crystal, case, functional, remark, core-level Hf 4f binding-energy shift (relative to the mean line inside the monoclinic HfO2 without the defect) [eV]
monoclinic HfO2(001) on amorphous SiO2, Hf atom (bonded to 6 O at 2.05 to 2.30 Å; 2.1 Å from the defect's centre; 4.1 Å into the monoclinic HfO2 from the interface) at an O vacancy (charge 0; 5.9 Å into the monoclinic HfO2 from the interface) in a stack, r2SCAN ΔSCF on HSE06 geometries, atoms' shifts narrowly missed their lab check; one small model of the interface; the frozen core made Hf's shifts 21% too large in test molecules, -0.74